Computed values

## Au3Ag2Pd5Mg2 [C2/m, No. 12]
PBEsol results
DOS within ~0.4 eV of E_F: 0.384 states/eV per atom
excess enthalpy over a mechanical mixture of C2/m Mg2Pd5Au5 and C2/m Mg2Pd5Ag5: -12.61 meV/atom

## TaHf2ScC4 [P2/m, No. 10], neutral Hf vacancy (site 1 of 2), 32-atom cell, from the pure elements
PBEsol results
E_f: 9.20 eV